DFT results

* NiPd4Pt4 [I4/mmm]: LDA (remark: doubtful: it includes the strain energy of another functional's geometry) energy of mixing from Pd4Ni5 and Pd4Pt5 in the I4/mmm structure -5.360 meV/atom
* InSnSb [R3m], (11-20) surface, 6.3 Å film: r²SCAN work function 4.11 eV
* (100) NOSbTh2 surface [I-4m2], 10.0 Å thick: HSE06 work function 2.90 eV
* AlRu2Sc3 [P4/mmm]: OFR2 density of states within about 0.2 eV of the Fermi level 0.494 states/eV per atom
* rhombohedral AlLaO3, Mo replacing Al, 1 of 8 replaced: PBEsol+DMFT largest lasting moment of a d shell in the paramagnet 2.628 μB, largest instantaneous moment of a d shell 2.829 μB
* O4Te3U4 [I4/mmm], N replacing O, doped with 25% nitrogen: MS-B86bl density of states within about 0.4 eV of the Fermi level 1.675 states/eV per atom, spin polarisation near the Fermi level 97.66 %, net spin moment of the cell 8.995 μB, largest spin moment on one atom 2.468 μB
* Ga4P3Sb [Cm]: GGA-PBEsol volume 22.0 Å³ per atom
* (100) In4N5Sc surface [I4/m], 10.9 Å thick: GGA-PBEsol work function 4.42 eV